First-principles data

With r2SCAN+rVV10, we obtain for the reaction PH* → P* + H* (decomposition of an adsorbed fragment; the group's H moves to a surface Ge atom that is bonded to its site) bridging neighbouring atoms of two dimers in one row (Si and Si) on otherwise clean 2×1 surface of fully strained Si0.5Ge0.5(001) on Si, in-plane strain −2.0% (2.36 nm² cell) (remark: one random arrangement of the alloy; the reference surface relaxed to a lower form) a new H-Ge bond length in the product of 1.53 angstrom.
With transition-state theory on rev-vdW-DF2//r2SCAN+rVV10, we obtain for the reaction HfCl4 → HfCl3* + Cl* at a full inhibitor layer of butylphosphonic acid (bound by BuPO3H2 → PC4H10O3* + ½ H2; 5.4 per nm²) on bare W(110) surface (1.48 nm² cell, gas at 10 Pa) (remark: not checked against measurements; from a constrained structure, not a true saddle; the inhibitors move aside, over an unknown barrier; the top may be a constrained point on the way into the layer; with estimated vibrations) an Arrhenius parameter Ea for the rate constant from the adsorbed state at 250 °C of 1.98 eV, a decadic logarithm of the rate coefficient in s⁻¹ for reaction out of the adsorbed state at 250 °C of -7.0 and a log10 of the site-normalised forward rate (s⁻¹) at 250 °C, reverse step neglected of -16.6.
With r2SCAN with a full core hole, we obtain for an O atom (neighbours In at 2.11 Å (which has 5 O), In at 2.14 Å (6 O), In at 2.18 Å (6 O), In at 2.31 Å (4 O); 2.59 Å from the defect) at an O vacancy (charge 0; the missing O was bonded to 4 In; nearest metals In at 1.9 Å, In at 2.0 Å, In at 2.6 Å, In at 2.6 Å and In at 3.6 Å) in amorphous In-Ga-Zn oxide (In:Ga:Zn = 3:1:1) (1 eV broadening, energy scale calibrated to ZnO's measured peak) (remark: such values missed their lab check; a learned potential made the glass) an O K-edge onset energy (σ = 0.25 Mb) of 531.46 eV, an O K-edge absorption centroid position in the 528–548 eV window of 538.35 eV, an energy position of peak 1 of 4 in the O K-edge X-ray absorption near-edge structure of 534.0 eV, an energy of the 2nd of 4 maxima in the oxygen K-edge X-ray absorption spectrum of 536.8 eV, an O K-edge XAS peak energy E_peak (3rd of 4) of 539.1 eV and an O K-edge XANES peak energy (peak 4 of 4) of 544.8 eV.
Calculations on Zr_Si in beta-trisilicon tetranitride (net spin 0 μB at charge 0 and 1 μB at charge -1) with DD-r2SCAN (remark: such values missed their lab check) yield a Franck–Condon relaxation energy in charge state 0 after a vertical transition from charge state -1 of 0.95 eV, a Huang–Rhys factor in charge state 0, starting from the geometry of charge state -1 of 19, an effective harmonic phonon energy of the q = 0 potential energy curve in the 0/-1 configuration coordinate diagram of 44 meV, a Franck–Condon relaxation energy in charge state -1 after a vertical transition from charge state 0 of 0.83 eV, a Huang–Rhys factor in charge state -1, starting from the geometry of charge state 0 of 17 and an effective harmonic phonon energy of the q = -1 potential energy curve in the 0/-1 configuration coordinate diagram of 41 meV.
Calculations on O_i-O_i in monoclinic hafnium(IV) oxide in P21/c (charge -2, atom: O with 1 O at 1.45 Å and 4 Hf at 2.08 to 2.74 Å, part of the defect) with PBEsol ΔSCF on r2SCAN geometries (remark: such values missed their lab check) yield an O 1s BE shift referenced to the mean over O sites in the pristine host of 1.04 eV.
Calculations on Nb on C's site in 4H-SiC in P63mc (4H polytype, quasi-cubic (k) C site, charge +2, 1 unpaired electron, Nb relaxed off the site, no free-carrier scattering, 1e20 defects/cm³, averaged over directions) with PBEsol (partly with r2SCAN force constants) + T-matrix and Boltzmann transport (remark: the same calculation in r2SCAN missed its lab check on dopants that give free carriers; the defect's scattering is probably a little low; leaves out scattering by the defect's spin or reorientation; from a small supercell, whose images affect the defect strongly) yield a relative decrease in lattice thermal conductivity κL at 300 K of 71 % and a defect contribution to the thermal resistivity at 300 K of 5.7 m K/kW.
Calculations on gaseous Ru(PF3)3 with PBE0-D3(BJ) (remark: a ground state's spin is unsure) yield a singlet → triplet spin-state energy ΔE of 3.0 kJ/mol.
Calculations on gaseous NiCl2(PH3)⁺ (doublet, cation of: dichloro(phosphine)nickel) with ωB97X-D3(BJ) yield a Hirshfeld atomic charge of Ni of 0.37 e, a lowest net atomic charge on Cl from Hirshfeld population analysis of -0.03 e, a most positive chlorine Hirshfeld atomic charge of -0.01 e, a Hirshfeld partial charge on the phosphine ligand of 0.68 e, a Hirshfeld spin population ρ_spin(Ni) of 0.92 and a lowest Hirshfeld spin population among the chlorine atoms of 0.06.
Calculations on an antiparallel bilayer of HfS2 on ZrS2 with its upper layer shifted 5/12 of the cell's long diagonal from AbC CbA stacking (sites lettered from the bottom, anions in capitals, strained to a common lattice, AbC AcB is at 1/3) with r2SCAN+rVV10 (remark: not checked against measurements) yield an energy difference relative to the AbC AcB stacking configuration of 6.99 meV per unit cell, a d_int (distance between the layers' facing atomic planes) of 3.122 angstrom and an electrostatic potential difference (vacuum above minus vacuum below) of 40.6 mV.
Calculations on a free-standing (010) slab of polar orthorhombic (Pca21) ZrO2 with 6 cation layers (polar axis c, with 1 × (O added as a peroxide) on each face per 27 Å² cell) with one-shot HSE06 on r2SCAN+rVV10 orbitals and geometries (remark: this method missed its lab check; the k-mesh can miss a band edge) yield an IE from the bulk valence band edge (two-face mean) of 8.43 eV.
With LAK on r2SCAN geometries, we obtain for an O atom (bonded to 1 In, 2 Ga and 1 Zn; 3.01 Å from the defect) at interstitial H (charge +1; as a hydroxyl; nearest metals Ga at 2.4 Å, Ga at 2.7 Å, Zn at 2.7 Å, Ga at 2.8 Å and Ga at 3.2 Å) in amorphous InGaZnO4 (remark: such values missed their lab check; a learned potential made the glass; includes a lasting rearrangement of the glass) a ¹⁷O quadrupolar coupling constant C_Q of -2.76 MHz.
With r2SCAN+rVV10, we obtain for the band of the C-O stretch of CO bonded to Mo (the higher in wavenumber of 2 such; one mode per cell) at the reacting site after the step Mo(CO)6 → Mo(CO)5* + CO on low-cristobalite SiO2(101) (single-silanol coverage: 4.9 nm⁻²) (1.6 nm² cell) (remark: such values missed their lab check in r2SCAN+rVV10; the product may have lower forms) an ω_harm of 2137 1/cm and a vibrational wavenumber in the harmonic approximation with hydrogen exchanged for deuterium of 2136 1/cm.
With r²SCAN, we obtain for Si_Ga in alpha-gallium sesquioxide a Bader charge of the Si atom in charge state +1 of 3.30 e.
Calculations on ZrO2 with the monoclinic P21/c structure, La acceptors on 18.8% of the cation sublattice, O-site vacancies (4.69%) providing charge compensation (stress-free, one quasi-random Zr26La6O61 cell) with r2SCAN+rVV10 yield a ⟨ε^S⟩, static relative permittivity of 21.5, a smallest principal component of the clamped static dielectric tensor of 19.1, an intermediate principal component of the static permittivity tensor (clamped) of 21.9 and a maximum principal static dielectric constant, strain-clamped of 23.7.
Calculations on the fcc Ir(111) / 11 atomic planes of N-terminated rock-salt TiN(111) / fcc Ir(111) junction (listed from the bottom up, matched at 16:13:16 surface cells, strained by up to 0.5%, each crystal's close-packed rows turned from the last one's by 14° then 14°, the two leads aligned) with r²SCAN (remark: an idealized interface; a lower structure may exist) yield a d between underlying iridium and TiN of 1.87 angstrom, a shortest Ir–N interatomic distance at the lower Ir/TiN interface of 1.99 angstrom and a shortest Ir–Ti interatomic distance at the lower Ir/TiN interface of 2.94 angstrom.
Calculations on an O atom (bonded to 3 In and 1 Ga; to 2 In and 1 Ga without the defect; 2.06 Å from the defect) at an O vacancy (charge +2; the missing O was bonded to 2 In and 2 Ga; nearest metals In at 2.2 Å, Ga at 2.4 Å, In at 2.5 Å, Ga at 2.6 Å and Ga at 3.4 Å) in amorphous indium-gallium oxide (3:1 In:Ga) with r²SCAN (remark: such values missed their lab check; a learned potential made the glass; includes a lasting rearrangement of the glass) yield a ¹⁷O quadrupolar coupling constant C_Q of 3.50 MHz and an electric field gradient asymmetry parameter of 0.55.
Calculations on an N atom (bonded to 5 Ti at 2.04 to 2.16 Å; 4.0 Å from the defect's centre; in the electrode's outer plane) at Y on Al's site (3.6 Å into the amorphous Al2O3 from the electrode's outer plane) in a stack of TiN(001)/a-Al2O3/TiN(001) (+5.2 O/nm²) with PBEsol ΔSCF on r2SCAN geometries (remark: atoms' shifts narrowly missed their lab check; one small model of the interface; the stack has a lower, rebuilt form; includes a wider rearrangement of the stack; atoms move off their sites) yield a defect-induced shift in the N 1s binding energy of the same atom of -0.13 eV, an initial-state component of the N 1s CLS vs. the same atom in the defect-free cell of -0.11 eV and a core-hole screening contribution to the N 1s shift with respect to the same atom in the absence of the defect of -0.02 eV.
With RPBE//r2SCAN+rVV10, we obtain for an inhibitor layer of trimethylamine (bound by NMe3 → C3H8N* + ½ H2) on bare Mo(110) surface (1.54 nm² cell) (remark: r2SCAN+rVV10 missed its lab check on layers' densities and losses; its electronic state is in doubt) a saturation coverage θ_sat (filled until no sites remain or further molecules gain over 1.1 eV less than the first) of 3.3 molecules per nm².
With rev-vdW-DF2, we obtain for the reaction RuH2* + H* → RuH* + H2* on the Ru(0001) surface (remark: this method puts whole depositions too far uphill) a ΔE_rxn (species adsorbed separately) of 0.57 eV.
With r²SCAN, we obtain for 1/2[1-11](110) slip in tungsten silicide in I4/mmm (between atomic planes 2.26 Å apart, under 2% tensile biaxial strain in the plane) (remark: not checked against measurements) an unstable stacking energy, atoms relaxed laterally as well as along the fault normal of 2120 mJ/m² and a normalized displacement at the GSFE curve maximum, with sideways relaxation also allowed of 0.73.
With RPBE//r2SCAN+rVV10, we obtain for the ligand transfer F* + SiCl2(CH3)2 → Cl* + SiFCl(CH3)2, which hands Cl to a top In atom (originally bonded to 3 O and 3 F) on fluorinated (111) surface of cubic bixbyite In2O3, 3.4 F atoms/nm² (1.78 nm² cell) (remark: not checked against measurements) a reactant adsorption energy before reaction (negative means binding) of 0.37 eV, an energy of reaction between the separated reactants and the separated products of -0.59 eV, a ΔE_rxn (separated reactants → adsorbed products, before desorption) of -0.31 eV and a reaction energy of the product desorption step of -0.29 eV.
Calculations on Si nitride Si-N bond cleavage by F⁻ (Si(NH2)F2-NHSiH3 cluster, water as solvent) (3 further explicit waters, etchant at 1 mol/L, associative path) with ωB97M-V/C-PCM//B3LYP-D4 (remark: this method missed its lab check) yield a Gibbs free energy change for forming the third intermediate (adduct) from the isolated reactants at 25 °C of -18.9 kJ/mol, a Gibbs energy of the Si–F bond-forming transition state TS4 referenced to infinitely separated reactants at 25 °C of 20.9 kJ/mol, a Gibbs free energy change from the separated reactants to the fourth intermediate (an adduct) at 25 °C of -18.7 kJ/mol, a Gibbs free energy of the fifth intermediate (adduct) relative to the separated reactants at 25 °C of 7.4 kJ/mol, a Gibbs energy of the sixth transition state relative to the separated reactants (H transfer, 25 °C) of 13.4 kJ/mol and a Gibbs free energy of intermediate 6 (adduct) relative to the separated reactants at 25 °C of 9.1 kJ/mol.
With r²SCAN, we obtain for an O atom (bonded to 1 In and 3 Zn at 1.97 to 2.17 Å) in In-Ga-Zn oxide (amorphous, 3:1:2 metal atomic ratio) (defect-free, quenched sample 5) (remark: such values missed their lab check; a learned potential made the glass) a ¹⁷O quadrupolar coupling constant C_Q of 1.73 MHz and an electric field gradient asymmetry parameter of 0.64.
With r2SCAN+rVV10, we obtain for the reaction Mo(CO)6 → Mo(CO)5* + CO at a full inhibitor layer of butanoic acid (bound by nPrCOOH + OH* → C4H7O2* + H2O; 4.5 per nm²), less one molecule per cell, on amorphous Al2O3 with 7.2 OH/nm² (1.11 nm² cell) (remark: not checked against measurements; an unconfirmed saddle; one patch of a glass that a learned potential made; the reference layer relaxed to a lower form; the slab has a lower form) an energy of the transition state with respect to the separated reactants of 1.08 eV and an activation barrier from the adsorbed state of 1.98 eV.